Calculated properties

HSE06 on r2SCAN geometries gives an O atom (bonded to 1 In, 2 Ga and 1 Zn; 2.88 Å from the defect) at interstitial H (charge -1; as a hydroxyl; nearest metals Ga at 2.2 Å, Ga at 2.3 Å, Ga at 2.6 Å, Zn at 2.7 Å and Ga at 2.8 Å) in a-InGaZnO4 (cooling rate 270 K/ps) (remark: such values missed their lab check; a learned potential made the glass; metals trap two of the electrons, and in HSE06 such forms are almost never as stable as charge +1; includes a lasting rearrangement of the glass) a quadrupole coupling C_Q of ¹⁷O of -3.66 MHz. HSE06 on r2SCAN geometries gives an O atom (bonded to 3 In and 1 Ga; to 2 In, 1 Ga and 1 Zn without the defect; 3.77 Å from the defect) at an O vacancy holding two H (charge +2; as one H on metal and a hydroxyl; the missing O was bonded to 1 In, 1 Ga and 1 Zn; nearest metals Ga at 1.8 Å, Zn at 2.1 Å, In at 2.1 Å, Ga at 3.0 Å and Zn at 3.6 Å) in amorphous In-Ga-Zn oxide (In:Ga:Zn = 2:1:1) (remark: such values missed their lab check; a learned potential made the glass; includes a lasting rearrangement of the glass) a quadrupole coupling C_Q of ¹⁷O of 5.26 MHz.